When O9 Pb3 Sn1 Ti2 (Pmm2) ((010) plane strained biaxially by +2.4%) is calculated with DFT (PBE), the electron effective mass is 0.87 electron masses.
We ran r2SCAN+D3(BJ) on Ge1 O8 Si2 Sn1 (P3) (at 8 GPa) and found that its electron effective mass is 0.54 electron masses.
We ran DFT (r2SCAN) on half-Heusler TiCoSb (F-43m) (at 2 GPa) and found that its electron effective mass is 2.00 electron masses.
When HfZrTiS6 (P3m1) is calculated with PBE+D3(BJ) (remark: doubtful: the gap is so narrow that the bands may be inverted), the electron effective mass is 0.74 electron masses.
When Cd1 Mg2 O4 Zn1 (P-4m2) is calculated with DFT (PBEsol), the electron effective mass is 0.24 electron masses.
When ZnTe (phase not stated) is measured, the electron mass is 0.122 m_e (3.5 K, cyclotron resonance). When zinc telluride (ZnTe) (P6$_2$22) is calculated with BLYP+D3(BJ), the electron effective mass is 0.07 electron masses.
When Bi1 In1 S2 Te1 (Imm2) (at 4 GPa) is calculated with DFT-LDA, the electron effective mass is 0.28 electron masses.
When SrMgS2 (R-3m) is calculated with WC, the electron effective mass is 0.44 electron masses.
We ran DFT (PBE) on ordered Si$_{0.5}$Ge$_{2.5}$N$_4$ (Pm) and found that its electron effective mass is 0.28 electron masses.
When Ge1 O7 Sc2 Si1 (Cm) is calculated with mBJ, the electron effective mass is 3.11 electron masses.
We ran DFT (PBEsol) on Al4 Hf1 O10 Ti1 (Amm2) (remark: doubtful) and found that its electron effective mass is 3.94 electron masses.
When Nb1 O8 Ta1 Y2 (Immm) is calculated with DFT (r2SCAN), the electron effective mass is 1.08 electron masses.